Simulation summary

Within rev-vdW-DF2, H* on Rh(211) with 7.5 pre-adsorbed C* per nm² (1.07 nm² cell) (remark: the surface itself rearranges; the search may have missed a lower arrangement of the layer; may include a further rebuilding of the surface) is found to have a net QTAIM charge on the adsorbate of -0.20 e, an adsorption-induced work function change of 0.04 eV and a largest harmonic frequency of the adsorbed species of 1155 cm-1.
Within ωB97M-V/SMD//B3LYP-D4, the aqueous cleavage of the Si-N bond of Si(OSiH3)(NH2)2-NHSiH3 (a cluster model of silicon oxynitride) by H2F3⁻ (3 further explicit waters, etchant at 1 mol/L, associative path) (remark: this method missed its lab check; probably overstates the barrier, as another protonated group would leave first; ωB97M-V's Si-N barriers are far below those from measured etch rates) is found to have a ΔG‡(25 °C, largest rise from reactants or any earlier minimum) of 57.5 kJ/mol and a log10 of the pseudo-first-order Eyring rate constant per bond in s⁻¹ at 25 °C and 1 mol/L etchant of 2.7.
The band of the O-H stretch of weakly hydrogen-bonded OH bonded to Hf and Si (one mode per cell) at the reacting site after the step O-HfCl3* + iPrOH → O-HfCl2(OiPr)* + HCl (earlier: HfCl4 binds at O-H and loses Cl as HCl) on OH-terminated α-cristobalite SiO₂(101) with 4.9 single Si-OH groups per nm² (1.6 nm² cell) was studied in r²SCAN+rVV10 (remark: not checked against measurements; the product may have lower forms), where its infrared intensity I⊥ (per cell, field perpendicular to the surface plane) equals 0.2 km/mol.
An O atom (bonded to 3 In and 1 Zn; 3.89 Å from the defect) at an O vacancy holding one H (charge +1; as H on metal; the missing O was bonded to 4 In; nearest metals In at 1.9 Å, In at 2.1 Å, In at 2.4 Å, In at 2.6 Å and In at 3.3 Å) in amorphous indium-zinc oxide (2:1 In:Zn) was studied in HSE06 on r²SCAN geometries (remark: such values missed their lab check; a learned potential made the glass), where its ¹⁷O NMR quadrupolar coupling parameter C_Q equals 3.69 MHz.
Within HSE06 on r²SCAN+rVV10 geometries, rutile TiO2 with 1 P for Ti and 1 N for O in 16 formula units (lowest arrangement found, stress-free, space group Cm) (remark: not checked against measurements; the rutile cell is partly reconstructed; the rutile cell can't hold a distortion that may lower it) is found to have a calculated band-gap energy of 3.5 eV.
Within r²SCAN on r²SCAN+rVV10 geometries, a free-standing (-101) film of 8 cation layers cut from monoclinic (P21/c) ZrO2 (with 3 NH3 taken up on each face per 35 Å² cell) (remark: not checked against measurements; sensitive to the arrangement of H) is found to have an absolute difference in E_vac between the top and bottom surfaces of 0.00 eV.
the CHCHCCC* fragmentation step giving C₂H₂* + CCC* on a CoSi₂(110) slab with an Co/Si mixed termination was studied in rev-vdW-DF2 (remark: a much lower path may exist), where its transition-state C–C bond length for the bond being broken equals 2.19 angstrom, its magnitude of the imaginary frequency at the transition state in the rigid-slab approximation equals 261 cm-1, its Bader charge on the adsorbate in the transition state (net) equals -2.79 e and its zero-point energy contribution to the forward activation barrier equals -0.11 eV.
Within r²SCAN+rVV10, an F atom (bonded to Si of the surface) of reacted HF (split into F (on Si) and H (on Si)) on clean Si(111)(2×2), adatom–rest-atom model (coverage 0.65 per nm²) (remark: the real surface's full reconstruction is left out; other products may be lower) is found to have a F(adsorbate)-Si(surface) bond distance of 1.60 angstrom and a height above the topmost non-hydrogen atom of the adsorbate-free surface of 1.8 angstrom.
Within HSE06 on r²SCAN+rVV10 geometries, AbA BcB-stacked Janus bilayer WSSe (Se-W-S/S-W-Se) (at +2% biaxial strain, sites lettered from the bottom, anions in capitals) (remark: not checked against measurements) is found to have a calculated band-gap energy of 1.2 eV.
the reaction Ir(EtCp)(chd)* → Ir(chd)* + (EtCp)* on Ir(211) precovered with 7.7 O per nm² (1.82 nm² cell, chd: 1,3-cyclohexadiene) was studied in optB88-vdW//rev-vdW-DF2 (remark: the same calculation in rev-vdW-DF2 missed its lab check on clean surfaces' barriers; the barrier may be too high, as the path starts above the reactants' lowest state), where its energy of the activated complex relative to the reactant in the gas phase equals -1.52 eV and its TS energy shift, covered minus clean surface, gas-referenced equals 3.21 eV.
Interstitial N next to a vacancy of Al in Pd2Al3 [P-3m1] (vacancy on the 2d Al site, in a hole beside the vacant site) was studied in r2SCAN (remark: not checked against measurements; a lower pair with a displaced host atom isn't counted; only metastable, as the same atoms are lower as a pair), where its formation energy relative to the most stable N site in the extreme Pd-rich limit, where a native defect has zero formation energy equals 2.06 eV, its formation energy relative to the most stable N site in the extreme Al-rich limit, where a native defect has zero formation energy equals 3.47 eV and its relative formation energy of N (most stable site = 0) at chemical potentials midway between the two limits equals 2.59 eV.
the splitting of an adsorbed H₂ molecule into 2 H adatoms on Cl-precovered Ru(0001), Cl coverage 6.9 nm⁻² (1.02 nm² cell) was studied in optB88-vdW//rev-vdW-DF2 (remark: the same calculation in rev-vdW-DF2 missed its lab check on clean surfaces' barriers; any barrier to entering the layer is left out), where its energy of the activated complex relative to the reactant in the gas phase equals 0.18 eV.
single Zr atom on S-deficient freestanding monolayer 1T-TiS₂, with a closest pair of S atoms removed from the top and bottom surfaces was studied in r²SCAN+rVV10 (remark: not checked against measurements; the empty opening is metastable; a trap on the path costs more to leave), where its permeation barrier across the sheet, referenced to the landing site equals 0.75 eV.
Within RPBE//r²SCAN+rVV10, the reaction La(C2H5)* + Cl* + C2H6(g) → La(C2H5)2* + HCl(g) at a top La atom (originally bonded to 8 Cl) on LaCl₃(101̄0) slab (1.96 nm² cell) (remark: not checked against measurements) is found to have a ΔE of ligand uptake of 3.04 eV.
Within r²SCAN-D4/SMD//B3LYP-D4, the Si-C bond-breaking step in wet etching of low-k SiCOH (modeled by the Si(OSiH₃)₂(OH)-CH₃ cluster) by H₃PO₄ in water (3 further explicit waters, etchant at 1 mol/L, direct path with no adduct) (remark: this method missed its lab check) is found to have a ΔG‡(25 °C, largest rise from reactants or any earlier minimum) of 172.9 kJ/mol and a log10 of the pseudo-first-order Eyring rate constant per bond in s⁻¹ at 25 °C and 1 mol/L etchant of -17.5.
Within optB88-vdW//rev-vdW-DF2, fluorine loss from adsorbed SiFN(CH₃)₂ (SiFN(CH₃)₂* → SiN(CH₃)₂* + F*) on the Mo/Si-terminated (110) slab of tetragonal MoSi₂ (remark: the same calculation in rev-vdW-DF2 missed its lab check) is found to have a barrier height from the adsorbed reactant to the transition state of 0.79 eV.
Within LAK on r²SCAN geometries, an O atom (bonded to 3 Ga; 2.45 Å from the defect) (the higher in coupling of 2 such) at an O vacancy holding two H (charge 0; as two H on metals; the missing O was bonded to 3 Ga; nearest metals Ga at 1.9 Å, Ga at 2.2 Å, Ga at 2.6 Å, Ga at 2.7 Å and Ga at 2.9 Å) in Ga₂O₃ with an amorphous structure (remark: such values missed their lab check; a learned potential made the glass) is found to have a ¹⁷O NMR quadrupolar coupling parameter C_Q of 5.55 MHz.
the aqueous cleavage of the Al-O bond of [Al(OH)3-OSi(OH)3]⁻ (a cluster model of a silicate of Al) by HF with H3O⁺ (3 further explicit waters, etchant at 1 mol/L, its parts already together, a path on which the metal first binds the new group) was studied in ωB97M-V/C-PCM//B3LYP-D4 (remark: this method missed its lab check; includes the metal's uptake of water; the metal may hold too few waters; forms with a further bridge, which can be much lower, were left out), where its Gibbs free energy of the reactant complex relative to the separated reactants at 25 °C equals -75.4 kJ/mol.
Within r2SCAN, a Zn atom (bonded to 4 O; to 5 O without the defect; 3.22 Å from the defect) at an O vacancy holding two H (charge 0; as two H on metals; the missing O was bonded to 4 Zn; nearest metals Zn at 1.6 Å, Zn at 2.1 Å, Zn at 2.1 Å, Zn at 2.7 Å and Zn at 3.5 Å) in amorphous Ga-Zn oxide (Ga:Zn = 1:5) (remark: such values missed their lab check; a learned potential made the glass; includes a lasting rearrangement of the glass) is found to have a QCC C_Q for Zn-67 of -31.6 MHz and a quadrupolar asymmetry of 0.89.
Within RPBE//rev-vdW-DF2, CH₂CH* → C₂H₂* + H* on Al/Cu-terminated η2-CuAl(001) (axes b < c < a) (remark: not checked against measurements) is found to have a reaction energy relative to isolated adsorbed species, without coadsorbate interactions of 0.18 eV.
one Ge atom filling a single Ti vacancy 3.8 Å beneath the Si/Ti-terminated (0001) facet of Ti₅Si₃ was studied in BEEF-vdW on rescaled rev-vdW-DF2 geometries (remark: the same calculation in rev-vdW-DF2 missed its lab check on pure metals), where its substitutional energy of Ge at the Ti site (μ_Ge and μ_Ti from the pure solids) equals 2.09 eV.
Within HSE06, the Ge–N complex (Ge_Y–N_O) in cubic Y₂O₃ [Ia3̄, No. 206] (charge +1, spin 1/2, on the Y site with 6 O at a mean 2.28 Å, about C1 symmetry, nucleus: N with 1 Ge at 1.86 Å and 3 Y at 2.54 to 2.64 Å, part of the defect and with the most spin) (remark: the sign means little, as η is near 1) is found to have a ¹⁴N nuclear quadrupole coupling constant of -4.93 MHz and a η_EFG of 0.96.
Ga-doped polar orthorhombic ZrO₂ (Pca2₁) with Ga on 12.5% of cation sites and charge-compensating vacancies on 3.12% of O sites (clamped to the polar phase's (001) plane at +2% biaxial strain, in its own lowest orientation, one quasi-random Zr28Ga4O62 cell) was studied in PBEsol (remark: not checked against measurements; the best-oriented polar phase is strongly distorted), where its energy with respect to the monoclinic-phase film equals 31.8 meV per formula unit.
HCHO adsorbed on (110)-oriented molybdenum after prior adsorption of 2.3 C₅H₅ groups per nm² (1.75 nm² cell) was studied in RPBE//rev-vdW-DF2 (remark: the same calculation in rev-vdW-DF2 missed its lab check on clean surfaces; the clean surface's cell may differ in width), where its E_ads − E_ads(clean surface), positive if weaker equals 0.24 eV.